With ωB97M-V without VV10//ωB97X-D3(BJ), we obtain for gaseous SnF4(CO) (name: carbonyltetrafluorotin) (remark: not checked against measurements) an electronic contribution to the mean static polarizability of 6.93 Å3.
Calculations on gaseous Rh(acac)(C2H4) (name: (acetylacetonato)(ethylene)rhodium) with ωB97M-V without VV10//ωB97X-D3(BJ) (remark: not checked against measurements) yield an electronic contribution to the mean static polarizability of 19.8 Å3.
With ωB97M-V without VV10//ωB97X-D3(BJ), we obtain for gaseous VCl3(NCO) (name: trichloro(isocyanato)vanadium) (remark: not checked against measurements) an electronic contribution to the mean static polarizability of 15.9 Å3.
With ωB97M-V without VV10//ωB97X-D3(BJ), we obtain for gaseous CrF4 (name: chromium tetrafluoride) (remark: not checked against measurements) an electronic contribution to the mean static polarizability of 5.04 Å3.
With ωB97M-V without VV10//ωB97X-D3(BJ), we obtain for gaseous ReO2Cl2 (name: dichlorodioxorhenium) (remark: not checked against measurements) an electronic contribution to the mean static polarizability of 10.6 Å3.
Calculations on gaseous ReO3F (name: fluorotrioxorhenium) with ωB97M-V without VV10//ωB97X-D3(BJ) (remark: not checked against measurements) yield an electronic contribution to the mean static polarizability of 6.66 Å3.
Calculations on gaseous Ga(NEt2) (name: (diethylamido)gallium) with ωB97M-V without VV10//ωB97X-D3(BJ) (remark: not checked against measurements) yield an electronic contribution to the mean static polarizability of 14.3 Å3.
Calculations on gaseous RuCp(allyl)(CO) (name: (allyl)(carbonyl)(cyclopentadienyl)ruthenium) with ωB97M-V without VV10//ωB97X-D3(BJ) (remark: not checked against measurements) yield an electronic contribution to the mean static polarizability of 19.8 Å3.
With ωB97M-V without VV10//ωB97X-D3(BJ), we obtain for gaseous AuF2 (name: gold difluoride) (remark: not checked against measurements) an electronic contribution to the mean static polarizability of 5.18 Å3.
With ωB97M-V without VV10//ωB97X-D3(BJ), we obtain for gaseous PMe3 (name: trimethylphosphine) (remark: not checked against measurements) an electronic contribution to the mean static polarizability of 10.2 Å3.
With ωB97M-V without VV10//ωB97X-D3(BJ), we obtain for gaseous Cu(C2H4) (name: (ethylene)copper) (remark: not checked against measurements) an electronic contribution to the mean static polarizability of 11.9 Å3.
With ωB97M-V without VV10//ωB97X-D3(BJ), we obtain for gaseous Rh(CO) (name: carbonylrhodium) (remark: not checked against measurements) an electronic contribution to the mean static polarizability of 7.67 Å3.